DFT results

According to GW (G₀W₀@PBEsol), LiAgAl2Sn2Se8 in Imm2 ([001] axis strained uniaxially by +0.5%) has a calculated direct band gap of 0.645 eV and a median photon energy hν for optical transitions of 4.996 eV.

At the HSE06 level, KNaCdSnS4 in I-4 (+0.75% [100]/[001] shear strain) shows a calculated direct band gap of 3.107 eV, a hole effective mass (harmonic mean over directions) of 0.976 mₑ, an E_strain of -0.736 meV/atom and a τ_shear of 0.117 GPa.

At the GW (G₀W₀@r²SCAN) level, anti-Ruddlesden–Popper Ca4As2O in I4/mmm shows a calculated direct band gap of 2.797 eV.

According to rev-vdW-DF2, ZrSn2S4Se2 in C2/m (+3% (001) biaxial strain, out-of-plane dimension fixed) (remark: doubtful: the gap is so narrow that the bands may be crossed or inverted) has a calculated direct band gap of 0.045 eV.

According to HSE06, SrGaSiH in P3m1 (+2.4% (10-10) biaxial strain, out-of-plane dimension fixed) has a calculated direct band gap of 1.653 eV, an E_strain of 8.292 meV/atom and a mean in-plane stress σ_∥ (positive = tensile) of 2.845 GPa.

At the r²SCAN+D3(BJ) level, HgF in I4/mmm (P = 0.5 GPa) shows a calculated direct band gap of 2.712 eV.

According to HSE06, Ca2ZnSb2 in C2/m (+1% biaxial strain in the (010) plane) has a calculated direct band gap of 0.319 eV, an E_strain of 1.515 meV/atom and a mean in-plane stress σ_∥ (positive = tensile) of 0.852 GPa.

According to TASK, InGaB2N4 in P3m1 has a calculated direct band gap of 1.363 eV.

At the HSE06 level, Ag3AsS4 in Pmn21 shows a calculated direct band gap of 1.717 eV and a hole effective mass (harmonic mean over directions) of 0.672 mₑ.

At the HSE06+D3(BJ) level, Nb3TeI7 in P3m1 (-0.8% uniaxial strain along [11-20]) shows a calculated direct band gap of 1.181 eV.

According to HSE12, GaSCl in Amm2 (+1.5% biaxial strain in the (001) plane, other dimensions held) has a calculated direct band gap of 4.685 eV.

According to DD-r²SCANH, CO in Pnma (at 0.5 GPa) has a calculated direct band gap of 11.55 eV.